{"formula": "ZB GaAs", "case": "vacancy-carbon pair (V_As–C_As), charge -1, spin 1/2, about C1 symmetry, nucleus: As with 4 Ga at 2.44 to 2.49 Å, 2.49 Å from the atom with the most spin", "xc": "r2SCAN on HSE06 geometries", "remark": "this charge is never the stable one; the isotropic part lacks core polarization; in a test radical the isotropic part was over 25% off the all-electron value", "⁷⁵As isotropic hyperfine coupling constant a_iso [MHz]": 122, "b(⁷⁵As) (anisotropic hf term, A∥ = a + 2b) [MHz]": 16.3}